Calculated properties

1. rhombohedral Ru4 Si3 Sn1 [R3]: HSE06@PBE (remark: doubtful: the step to a band edge, which was taken from another method's bands, may not hold here) calculated band gap 0.26 eV